According to r²SCAN, PbScO(AsO4) in C2/c has a first-neighbor distance r(As–O) of 1.68 Å, a first-neighbor distance r(Sc–O) of 1.99 Å and a first-neighbor distance r(Pb–O) of 2.22 Å.
According to r²SCAN+U, NiO$_{8}$V$_{3}$ in C2 has a Ni 3d orbital occupancy per atom of 8.1, a DOS-weighted average of E − E$_{VBM}$ over occupied Ni 3d states of -4.37 eV, a V 3d orbital occupancy per atom of 2.9, a DOS-weighted average of E − E$_{VBM}$ over occupied V 3d states of -4.98 eV, an O 2p orbital occupancy per atom of 4.8 and a DOS-weighted average of E − E$_{VBM}$ over occupied O 2p states of -4.32 eV.
At the r²SCAN level, AlGe$_{3}$Y$_{3}$ in Cmcm shows a Ge 4p orbital occupancy per atom of 3.0 and a band center ε_4p − E$_{F}$ of occupied Ge states of -2.82 eV.
At the r²SCAN+rVV10 level, Cl$_{7}$GaPb$_{3}$ in C2/m shows an E$_{form}$ of -1.25 eV per atom.
At the r²SCAN+rVV10 level, BrFZn in P2$_{1}$/c shows a first-neighbor distance r(Zn–F) of 1.91 Å and a first-neighbor distance r(Zn–Br) of 2.37 Å.
At the r²SCAN shifted to the HSE06 gap level, InNa$_{2}$O$_{4}$Tl in P2/m shows a refractive index along c* at a wavelength of 589 nm of 2.00, a refractive index along the b axis at 589 nm of 2.11 and a refractive index for 589 nm light polarised parallel to the a-axis of 2.12.
At the r²SCAN level, As$_{2}$EuO$_{8}$Sr$_{2}$ in R$\bar{3}$m shows an intraband plasma frequency of 0.41 eV, a root-mean-square Fermi velocity of 1.54 ×10⁵ m/s, a ρλ of 894 ×10⁻¹⁶ Ω m², a minimum plasma energy ħω_p of 0.40 eV, a ħω_p (max) of 0.41 eV and a product of resistivity and electron mean free path along the most favourable axis of 866 ×10⁻¹⁶ Ω m².
At the r²SCAN level, CoMnFeS4 in P4122 shows a size of the Mn NMR quadrupolar coupling C$_{Q}$ of 4.42 MHz, a highest-frequency Mn NQR line of 1.23 MHz, a Fe-site V$_{zz}$ of -3.70 ×10²¹ V/m² and an iron electric field gradient (EFG) asymmetry parameter of 0.69.
At the r²SCAN level, ordered Fe$_{2}$NiGe$_{0.5}$Si$_{0.5}$ in P$\bar{4}$m2 shows an intraband plasma frequency of 5.84 eV, a root-mean-square Fermi velocity of 5.87 ×10⁵ m/s, a ρλ of 10.3 ×10⁻¹⁶ Ω m², a minimum plasma energy ħω_p of 5.74 eV, a ħω_p (max) of 5.90 eV and a product of resistivity and electron mean free path along the most favourable axis of 10.1 ×10⁻¹⁶ Ω m².
At the r²SCAN level, 189Os Mössbauer spectroscopy of Br$_{2}$F$_{6}$K$_{3}$Os in C2/m shows an isomer shift δ at the Os site referred to the iridium-189 source of 0.22 mm/s.
At the r²SCAN level, Co$_{12}$P$_{7}$Yb$_{2}$ in P$\bar{6}$ shows a magnitude of the Yb spin magnetic moment with spin-orbit coupling of 0.21 Bohr magnetons and a net spin magnetisation including spin-orbit coupling of 7.80 μB per formula unit.
According to r²SCAN, AlAs$_{4}$Ga$_{2}$Zn in I$\bar{4}$2m has a size of the Ga NMR quadrupolar coupling C$_{Q}$ of 1.14 MHz, a highest-frequency Ga NQR line of 0.568 MHz, an Al-site V$_{zz}$ of -0.28 ×10²¹ V/m², an aluminum electric field gradient (EFG) asymmetry parameter of 0.00, a size of the Al NMR quadrupolar coupling C$_{Q}$ of 0.996 MHz and a highest-frequency Al NQR line of 0.299 MHz.